GAM gives TiAs2O6F2 (P-3m1, #164) a calculated minimum vertical band gap of 2.469 eV.
optB88-vdW gives W2AlNi (Pmm2, #25) a volume of 14.6 A^3/atom.
SCAN predicts that WNbRuNi (Pmmm, #47) has a volume of 14.2 A^3/atom.
r2SCAN gives silicon dioxide (SiO2) (Cc, #9) (+0.8% biaxial strain parallel to (010)) a static dielectric constant of 3.8. As measured, unstrained SiO2 (amorphous) has a static permittivity of 3.9 (298 K).
SevenNet-l3i5 (machine-learned potential) gives In7NAs6 (R3m, #160) a compression modulus of 52 GPa.
r2SCAN predicts that Ag5Mg (R32, #155) has a density of states N(E) averaged over approximately EF ± 0.2 eV of 0.271 states/eV per atom.
LDA gives TiTaCSi (Pmm2, #25) a density of states N(E) averaged over approximately EF ± 0.2 eV of 0.567 states/eV per atom.
WC gives HfAgIn (P6_3/mmc, #194) (at the lattice parameters of HfPdIn) a density of states N(E) averaged over approximately EF ± 0.2 eV of 0.618 states/eV per atom.
r2SCAN+D3(BJ) predicts that Sr2Ru4Si2AsP (Amm2, #38) (-1% [010] uniaxial strain) has a volume of 17.8 A^3/atom.
revTPSS predicts that Mg2STe (R3m) has a calculated band-gap energy of 1.69 eV.
r2SCAN+rVV10 gives HfCoNiSi3 (R3m, #160) (under 8 GPa pressure) a density of states N(E) averaged over approximately EF ± 0.2 eV of 0.310 states/eV per atom.
r2SCAN predicts that Ca2LaSc (P4mm, #99) has a (ρλ)_c of 46.09 10⁻¹⁶ Ω m².
r2SCAN predicts that MnRh2Al3 (P4/mmm, #123) (+3% biaxial strain in (110), no Poisson relaxation) has a magnetic moment of 0.48 μ_B/atom.
r2SCAN gives Ge2BiGaSe5 (Cm, #8) (at the lattice parameters of Ge2BiSbSe5) (remark: without LO-TO splitting) a top zone-centre optical mode of 242 cm^-1.
PBEsol gives Ba3ZrTi2O9 (P-3m1, #164) (remark: without LO-TO splitting) a top zone-centre optical mode of 771 cm^-1.
evGW0@r2SCAN predicts that SrInSnH (P3m1, #156) has a calculated band-gap energy of 0.88 eV.
PET-MAD-S 1.6 (machine-learned potential) predicts that Ta2MoN3 (R32) has a compression modulus of 260 GPa.
PBEsol predicts that Nb3Zn2In (P4/mmm, #123) (remark: without LO-TO splitting) has a top zone-centre optical mode of 245 cm^-1.
PBEsol gives CdHg3Te4 (Amm2, #38) a calculated density of 6.961 g/cc, an average nearest-neighbor distance of 2.793 angstrom, a unit-cell parameter a of 4.605 angstrom, a lattice constant b of 11.29 angstrom, a c-axis length of 11.24 angstrom and a Cd–neighbour distance averaged over the 4 closest atoms of 2.824 angstrom.
PBEsol gives MgAg2PbS4 (P-42m, #111) a lowest Γ-point phonon frequency excluding acoustic modes (imaginary reported as negative) of 21.10 cm^-1 and a κ_lat ⊥ c at 300 K of 1.419 W m⁻¹ K⁻¹.
optPBE-vdW gives KCdSbCl6 (P312, #149) (-2% biaxial strain parallel to (0001)) a volume of 30.5 A^3/atom.
PBEsol gives pyrite-type platinum diphosphide (Pa-3, #205) a calculated minimum vertical band gap of 1.554 eV.
PBEsol gives BaCaBiSbO6 (R3, #146) a calculated minimum vertical band gap of 2.662 eV.
HSE06 predicts that InB4NSb4 (R3m, #160) has a calculated band-gap energy of 0.00 eV.
LDA predicts that TiCu3 (P4/mmm) has a volume of 12.0 A^3/atom.
LDA predicts that LaHgAsO (P4/nmm, #129) has a volume of 19.6 A^3/atom.
PET-OMAD-S (machine-learned potential) gives BaCaAuSb (F-43m, #216) a volume of 29.5 A^3/atom.
PBEsol gives sodium lutetium sulfide (NaLuS2) (R-3m, #166) (-3% biaxial strain parallel to (0001)) (remark: without LO-TO splitting) a top zone-centre optical mode of 299 cm^-1.
MS0 predicts that CsCl-type CoSi (Pm-3m) has a density of states N(E) averaged over approximately EF ± 0.2 eV of 0.125 states/eV per atom, a DOS spin polarization near EF of 42.39 % and a largest local magnetic moment (spin contribution) of 0.964 μ_B.
r2SCAN-L predicts that InCuHfSe3 (Cmcm, #63) has an orientationally averaged effective hole mass (harmonic average) of 0.241 m0.
r2SCAN+D3(BJ) gives In4Se3S (Pm, #6) a ΔEf of -0.68 eV/atom.
AM05 gives MgO2 (Pa-3) (-2% biaxial strain in the (001) plane) an E_strain of 6.931 meV per atom and a half-trace of the in-plane stress tensor (compression negative) of -5.912 GPa.